Simulation summary

| Compound | System | Method | Remark | Result |
|---|---|---|---|---|
| body-centered cubic niobium metal | Au–vacancy pair (Au_Nb–V_Nb), most stable configuration on the diffusion path | RPBE | the same calculation in PBEsol missed its lab check | P_min, lowest principal value of the elastic dipole tensor P_ij (P > 0 for expansion) -9.6 eV; intermediate eigenvalue of the elastic dipole tensor (positive for lattice expansion) -9.6 eV; maximum eigenvalue of the elastic dipole tensor P_ij (positive = expansive) -7.5 eV |
| amorphous Ga-Zn oxide (Ga:Zn = 5:1) | Ga atom (bonded to 5 O at 1.89 to 2.00 Å), defect-free, quenched sample 6 | LAK on r2SCAN geometries | such values missed their lab check; a learned potential made the glass | ⁷¹Ga QCC (C_Q) 12.2 MHz |